Calculated properties

| compound | space group | method | remark | net magnetization [Bohr magnetons per atom] |
|---|---|---|---|---|
| HgMo2Te4 | P-3m1 | HSE06+D3 | - | 0.0 |
| CsNi12N4 | P4/mmm | DFT-r2SCAN | the magnetic order is undecided | 0.5 |
| Bi3Sb2Br2F13 | Cc | r2SCAN+D4 | - | 0.0 |
| YCo3Ni2 | P6/mmm | DFT-r2SCAN | - | 1.0 |
| Nb3WIr2Pt6 | Pmm2 | DFT-r2SCAN | - | 0.0 |
| Co6Ir4Zn2Ga7Al | C2/m | DFT-PBEsol | - | 0.0 |
| LiScSi | F-43m | DFT-r2SCAN | - | 0.0 |
| pyrite-type PtBi2 | Pa-3 | DFT-r2SCAN | - | 0.0 |
| La2YTaO7 | Cmcm | DFT-PBEsol | - | 0.0 |
| Ir4Si3As2Te3 | C2 | r2SCAN+rVV10 | - | 0.0 |
| UAu2Al2 | P4/nmm | DFT-r2SCAN | - | 0.0 |
| TbYSb2 | P4/mmm | DFT-r2SCAN | 4f moments left out | 0.0 |
| Fe5Pt3 | P4/mmm | DFT-r2SCAN | - | 1.9 |
| CsHfSbTe | R3m | r2SCAN+rVV10 | - | 0.0 |
| LiBiO2(OH)2 | C2/c | r2SCAN+rVV10 | - | 0.0 |
| LaCo3Ni2 | P6/mmm | DFT-r2SCAN | the magnetic order is undecided | 0.8 |